DFT results

Task: estimate the r2SCAN meta-GGA result for the (11-20) surface plane of CsCrVCl6 (P312, no. 149) (9.3 Å film).
Answer: E_vac − E_CBM 5.0 eV

Q: What does r2SCAN meta-GGA give for Ge2SnSiC6 (Cm) (remark: doubtful: the cell and its end members may not have kept one structure)?
A: The formation energy referenced to the Imm2 phases of GeSiC3 and GeSnC3 is 21.95 meV atom⁻¹.

Task: estimate the HSE06 hybrid DFT result for the (100) surface plane of Ga4AlPSb4 (Imm2, no. 44) (8.5 Å film).
Answer: computed lowest direct band-gap energy E_dir 0.968 eV

Q: What does mBEEF give for the (100) surface plane of CaZn2GaSi (I-4m2, no. 119) (6.0 Å film) (remark: doubtful: it includes the strain energy of another functional's geometry)?
A: The surface energy per unit area is 0.9 J m-2.